{"compound": "monoclinic Pd2Sn2Se5S", "space_group": "Cm", "method": "r2SCAN+rVV10", "average distance from Se to its 2 nearest neighbors [Å]": 2.479, "average distance from S to its 2 nearest neighbors [Å]": 2.416}
{"compound": "Si2Se2SO", "space_group": "C2", "method": "r²SCAN", "average distance from Se to its 2 nearest neighbors [Å]": 2.273}